Calculated properties

Within r2SCAN, rhabdophane-type NdPO4 (remark: signs depend on the cell's orientation) is found to have a piezoelectric stress coefficient (e14) of -0.03 C/m². dehydrated K-natrolite (K2Al2Si3O10) was studied in r2SCAN (remark: signs depend on the cell's orientation), where its piezoelectric stress coefficient (e15) equals 0.46 C/m², its piezoelectric stress coefficient (e24) equals -0.04 C/m², its piezoelectric stress coefficient (e31) equals 0.00 C/m², its piezoelectric stress coefficient (e32) equals 0.30 C/m² and its piezoelectric stress coefficient (e33) equals 0.94 C/m². Within r2SCAN, ordered Mg0.5Cd0.5S (No. 115) (remark: signs depend on the cell's orientation) is found to have a piezoelectric stress coefficient (e15) of 0.29 C/m² and a piezoelectric stress coefficient (e31) of 0.32 C/m². ordered CdSn0.5Ge0.5P2 (No. 82) was studied in r2SCAN (remark: signs depend on the cell's orientation), where its piezoelectric stress coefficient (e14) equals 0.12 C/m², its piezoelectric stress coefficient (e15) equals -0.02 C/m², its piezoelectric stress coefficient (e31) equals -0.02 C/m² and its piezoelectric stress coefficient (e36) equals -0.03 C/m². Within r2SCAN, RbPbIO6 (No. 182) (remark: signs depend on the cell's orientation) is found to have a piezoelectric stress coefficient (e14) of 0.00 C/m². Within r²SCAN+U+rVV10 and PBEsol+U, V3WSe8 (No. 8) (remark: signs depend on the cell's orientation) is found to have a piezoelectric stress coefficient (e11) of 0.11 C/m², a piezoelectric stress coefficient (e12) of -0.01 C/m², a piezoelectric stress coefficient (e13) of -0.12 C/m², a piezoelectric stress coefficient (e15) of 0.03 C/m², a piezoelectric stress coefficient (e24) of -0.58 C/m² and a piezoelectric stress coefficient (e26) of 0.14 C/m². Ba(AsF6)2 (No. 1) was studied in r²SCAN+rVV10 and r²SCAN (remark: signs depend on the cell's orientation), where its piezoelectric stress coefficient (e21) equals -0.06 C/m², its piezoelectric stress coefficient (e22) equals 0.13 C/m², its piezoelectric stress coefficient (e23) equals 0.00 C/m², its piezoelectric stress coefficient (e24) equals -0.01 C/m², its piezoelectric stress coefficient (e25) equals -0.02 C/m² and its piezoelectric stress coefficient (e26) equals 0.00 C/m². Within r2SCAN, Na5Dy4Si4O16F (No. 82) (remark: signs depend on the cell's orientation) is found to have a piezoelectric stress coefficient (e14) of -0.06 C/m², a piezoelectric stress coefficient (e15) of -0.01 C/m², a piezoelectric stress coefficient (e31) of -0.29 C/m² and a piezoelectric stress coefficient (e36) of -0.14 C/m². chalcopyrite AgAlS2 (I-42d) was studied in r2SCAN (remark: signs depend on the cell's orientation), where its piezoelectric stress coefficient (e14) equals 0.33 C/m² and its piezoelectric stress coefficient (e36) equals 0.16 C/m². Within r2SCAN, NaSi2O4(OH)·H2O (No. 43) (remark: signs depend on the cell's orientation) is found to have a piezoelectric stress coefficient (e15) of 0.05 C/m², a piezoelectric stress coefficient (e24) of -0.05 C/m², a piezoelectric stress coefficient (e31) of -0.09 C/m², a piezoelectric stress coefficient (e32) of -0.05 C/m² and a piezoelectric stress coefficient (e33) of -0.23 C/m². Within r2SCAN, ZnGa2Se2S2 (No. 1) (remark: signs depend on the cell's orientation) is found to have a piezoelectric stress coefficient (e11) of 0.04 C/m², a piezoelectric stress coefficient (e12) of 0.01 C/m², a piezoelectric stress coefficient (e13) of 0.02 C/m², a piezoelectric stress coefficient (e14) of -0.07 C/m², a piezoelectric stress coefficient (e15) of 0.02 C/m² and a piezoelectric stress coefficient (e16) of -0.01 C/m². Within r2SCAN, ZnTeO4 (No. 30) (remark: signs depend on the cell's orientation) is found to have a piezoelectric stress coefficient (e15) of 0.21 C/m², a piezoelectric stress coefficient (e24) of -0.06 C/m², a piezoelectric stress coefficient (e31) of -0.05 C/m², a piezoelectric stress coefficient (e32) of 0.29 C/m² and a piezoelectric stress coefficient (e33) of 0.52 C/m². Within r2SCAN, Li2B3O4F3 (No. 19) (remark: signs depend on the cell's orientation) is found to have a piezoelectric stress coefficient (e14) of 0.05 C/m², a piezoelectric stress coefficient (e25) of -0.12 C/m² and a piezoelectric stress coefficient (e36) of -0.08 C/m². Ag2In2Te3S (C2) was studied in r²SCAN+rVV10 and r²SCAN (remark: signs depend on the cell's orientation), where its piezoelectric stress coefficient (e34) equals 0.11 C/m² and its piezoelectric stress coefficient (e36) equals 0.09 C/m². Within r²SCAN+rVV10 and r²SCAN, Sr2GeSe4 (P21) (remark: signs depend on the cell's orientation) is found to have a piezoelectric stress coefficient (e14) of 0.00 C/m², a piezoelectric stress coefficient (e16) of 0.06 C/m², a piezoelectric stress coefficient (e21) of 0.06 C/m², a piezoelectric stress coefficient (e22) of 0.77 C/m², a piezoelectric stress coefficient (e23) of -0.02 C/m² and a piezoelectric stress coefficient (e25) of -0.03 C/m². LuInO3 (P63cm) was studied in r2SCAN (remark: signs depend on the cell's orientation), where its piezoelectric stress coefficient (e15) equals 0.01 C/m², its piezoelectric stress coefficient (e31) equals -0.06 C/m² and its piezoelectric stress coefficient (e33) equals -0.09 C/m². Within r2SCAN, Y3AlO6 (No. 36) (remark: signs depend on the cell's orientation) is found to have a piezoelectric stress coefficient (e15) of 0.33 C/m², a piezoelectric stress coefficient (e24) of 0.15 C/m², a piezoelectric stress coefficient (e31) of -0.10 C/m², a piezoelectric stress coefficient (e32) of -0.40 C/m² and a piezoelectric stress coefficient (e33) of 0.20 C/m². Within r2SCAN, Y3WO6(BO3) (No. 173) (remark: signs depend on the cell's orientation) is found to have a piezoelectric stress coefficient (e14) of -0.28 C/m², a piezoelectric stress coefficient (e15) of 0.64 C/m², a piezoelectric stress coefficient (e31) of 0.23 C/m² and a piezoelectric stress coefficient (e33) of 0.38 C/m². wurtzite-stannite Cu2ZnGeS4 (No. 31) was studied in r2SCAN (remark: signs depend on the cell's orientation), where its piezoelectric stress coefficient (e15) equals -0.04 C/m², its piezoelectric stress coefficient (e24) equals -0.03 C/m², its piezoelectric stress coefficient (e31) equals -0.08 C/m², its piezoelectric stress coefficient (e32) equals -0.12 C/m² and its piezoelectric stress coefficient (e33) equals 0.15 C/m². Within r²SCAN+U and HSE06, ordered In0.5Ga0.5CrO3 (No. 146) (remark: signs depend on the cell's orientation) is found to have a piezoelectric stress coefficient (e11) of -0.33 C/m², a piezoelectric stress coefficient (e14) of -0.03 C/m², a piezoelectric stress coefficient (e15) of 0.28 C/m², a piezoelectric stress coefficient (e22) of 0.27 C/m², a piezoelectric stress coefficient (e31) of 0.22 C/m² and a piezoelectric stress coefficient (e33) of -0.78 C/m². Within r2SCAN, InAsO3 (R3m) (remark: signs depend on the cell's orientation) is found to have a piezoelectric stress coefficient (e15) of -0.46 C/m², a piezoelectric stress coefficient (e22) of 0.58 C/m², a piezoelectric stress coefficient (e31) of -0.43 C/m² and a piezoelectric stress coefficient (e33) of -0.12 C/m². MnInGaF6 (No. 149) was studied in r²SCAN+U and HSE06 (remark: signs depend on the cell's orientation), where its piezoelectric stress coefficient (e14) equals 0.00 C/m² and its piezoelectric stress coefficient (e22) equals -0.33 C/m². YAlSe3 (No. 6) was studied in r²SCAN+rVV10 and r²SCAN (remark: signs depend on the cell's orientation), where its piezoelectric stress coefficient (e11) equals 0.02 C/m², its piezoelectric stress coefficient (e12) equals -0.59 C/m², its piezoelectric stress coefficient (e13) equals -0.44 C/m², its piezoelectric stress coefficient (e15) equals -0.24 C/m², its piezoelectric stress coefficient (e24) equals -0.01 C/m² and its piezoelectric stress coefficient (e26) equals 0.01 C/m². Within r²SCAN+rVV10 and r²SCAN, kesterite Ag2ZnSnTe4 (remark: signs depend on the cell's orientation) is found to have a piezoelectric stress coefficient (e14) of -0.10 C/m², a piezoelectric stress coefficient (e15) of 0.00 C/m², a piezoelectric stress coefficient (e31) of -0.01 C/m² and a piezoelectric stress coefficient (e36) of -0.03 C/m².